The etch step (*O)SiF3 + Cl2(g) → *OCl + SiClF3(g) (Cl2 breaking the last Si-O back bond; once the site has reacted with 2 HF) on amorphous SiO2 with 4.1 F per nm² (at a site where one Si atom starts bonded to F at 1.56, F at 1.57, F at 1.57, O at 1.60 Å, 1.45 nm² cell) was studied in transition-state theory on ωB97M-V//r²SCAN+rVV10 (remark: r2SCAN+rVV10 missed its lab check on barriers; a lower path may exist; one patch of a glass that a learned potential made; one site of one small amorphous model; the surface is metastable, as it has a lower form), where its log10 of the rate per empty site in s⁻¹ for gas-phase reactant at 1 Torr crossing the barrier at 25 °C equals -55.7, its log10 of the rate per empty site in s⁻¹ for gas-phase reactant at 1 Torr crossing the barrier at 250 °C equals -31.1, its log10 of the rate per empty site in s⁻¹ for gas-phase reactant at 1 Torr crossing the barrier at 600 °C equals -17.8, its log10 k_ads→TS (s⁻¹) at 25 °C, adsorbed state as reactant equals -49.6 and its log10 k_ads→TS (s⁻¹) at 250 °C, adsorbed state as reactant equals -23.6.